Computed values

When C8H13Br2NO4 [P21] is calculated with r2SCAN+rVV10, the single-crystal elastic constant C11 is 18.6 GPa, the single-crystal elastic constant C12 is 6.6 GPa, the single-crystal elastic constant C13 is 6.7 GPa, the single-crystal elastic constant C22 is 24.8 GPa, the single-crystal elastic constant C23 is 10.3 GPa and the single-crystal elastic constant C33 is 17.2 GPa. When monoclinic Sr₂Bi₂O₅ [P2₁/c] is calculated with DFT-r2SCAN, the single-crystal elastic constant C46 is -8.4 GPa. We ran DFT-r2SCAN on tetragonal Ba₃Cu₃Sc₄O₁₂ [I4/mcm] and found that its single-crystal elastic constant C11 is 216 GPa, its single-crystal elastic constant C12 is 106 GPa, its single-crystal elastic constant C13 is 80.1 GPa, its single-crystal elastic constant C33 is 239 GPa, its single-crystal elastic constant C44 is 68.3 GPa and its single-crystal elastic constant C66 is 80.5 GPa. When monoclinic CaCo₄(TeO₃)₄Cl₂ [C2/c] is calculated with r2SCAN+U+rVV10, the single-crystal elastic constant C44 is 22.8 GPa, the single-crystal elastic constant C55 is 21.1 GPa, the single-crystal elastic constant C66 is 20.7 GPa, the single-crystal elastic constant C15 is -10.2 GPa, the single-crystal elastic constant C25 is -1.0 GPa and the single-crystal elastic constant C35 is -9.8 GPa. When BaAgNbS4 [P21/m] is calculated with r2SCAN+rVV10, the single-crystal elastic constant C44 is 8.8 GPa, the single-crystal elastic constant C55 is 21.5 GPa, the single-crystal elastic constant C66 is 9.8 GPa, the single-crystal elastic constant C15 is -11.8 GPa, the single-crystal elastic constant C25 is -6.9 GPa and the single-crystal elastic constant C35 is 12.4 GPa. When LaAsO3 [P21/m] is calculated with DFT-r2SCAN, the single-crystal elastic constant C11 is 198 GPa, the single-crystal elastic constant C12 is 64.1 GPa, the single-crystal elastic constant C13 is 74.4 GPa, the single-crystal elastic constant C22 is 183 GPa, the single-crystal elastic constant C23 is 62.3 GPa and the single-crystal elastic constant C33 is 191 GPa. We ran DFT-r2SCAN on rhombohedral Sr₂PdAl₃ [R3̄m] and found that its single-crystal elastic constant C11 is 111 GPa, its single-crystal elastic constant C12 is 32.9 GPa, its single-crystal elastic constant C13 is 36.9 GPa, its single-crystal elastic constant C33 is 111 GPa, its single-crystal elastic constant C44 is 38.8 GPa and its single-crystal elastic constant C14 is 2.4 GPa. We ran DFT-r2SCAN on triclinic SrB₄O₆F₂ [P1̄] and found that its single-crystal elastic constant C44 is 7.2 GPa, its single-crystal elastic constant C55 is 8.3 GPa, its single-crystal elastic constant C66 is 71.2 GPa, its single-crystal elastic constant C14 is -9.7 GPa, its single-crystal elastic constant C15 is 4.3 GPa and its single-crystal elastic constant C16 is -28.3 GPa. When monoclinic Ca₃Au₂Si₄ [C2/m] is calculated with DFT-r2SCAN, the single-crystal elastic constant C44 is 45.7 GPa, the single-crystal elastic constant C55 is 57.7 GPa, the single-crystal elastic constant C66 is 43.3 GPa, the single-crystal elastic constant C15 is -18.3 GPa, the single-crystal elastic constant C25 is -22.6 GPa and the single-crystal elastic constant C35 is -28.0 GPa. When monoclinic trichlorotriazine [C2/c] is calculated with r2SCAN+rVV10, the single-crystal elastic constant C11 is 39.4 GPa, the single-crystal elastic constant C12 is 9.2 GPa, the single-crystal elastic constant C13 is 5.2 GPa, the single-crystal elastic constant C22 is 41.3 GPa, the single-crystal elastic constant C23 is 1.1 GPa and the single-crystal elastic constant C33 is 19.5 GPa. We ran DFT-r2SCAN on monoclinic ZrTi₂Pd₄As₄ [Pm] and found that its single-crystal elastic constant C44 is 48.9 GPa, its single-crystal elastic constant C55 is 47.5 GPa, its single-crystal elastic constant C66 is 72.6 GPa, its single-crystal elastic constant C15 is -1.3 GPa, its single-crystal elastic constant C25 is 2.5 GPa and its single-crystal elastic constant C35 is 3.8 GPa. When orthorhombic BaNpS₃ [Pnma] is calculated with r2SCAN+rVV10, the single-crystal elastic constant C44 is 24.1 GPa, the single-crystal elastic constant C55 is 34.8 GPa and the single-crystal elastic constant C66 is 29.0 GPa. We ran DFT-r2SCAN on monoclinic AgMg(SO₄)₂ [P2₁/c] and found that its single-crystal elastic constant C44 is 44.9 GPa, its single-crystal elastic constant C55 is 44.0 GPa, its single-crystal elastic constant C66 is 35.7 GPa, its single-crystal elastic constant C15 is -20.7 GPa, its single-crystal elastic constant C25 is -4.2 GPa and its single-crystal elastic constant C35 is -12.4 GPa. We ran r2SCAN+rVV10 on triclinic C₇H₈O₂S [P1̄] and found that its single-crystal elastic constant C24 is -0.2 GPa, its single-crystal elastic constant C25 is 1.9 GPa, its single-crystal elastic constant C26 is 0.0 GPa, its single-crystal elastic constant C34 is 8.3 GPa, its single-crystal elastic constant C35 is 0.7 GPa and its single-crystal elastic constant C36 is 1.0 GPa. When monoclinic C₉H₉ClO₃ [P2₁] is calculated with r2SCAN+rVV10, the single-crystal elastic constant C46 is -2.9 GPa. We ran DFT-r2SCAN on monoclinic Pt₂Cu₃Au₂ [C2/m] and found that its single-crystal elastic constant C46 is -5.5 GPa.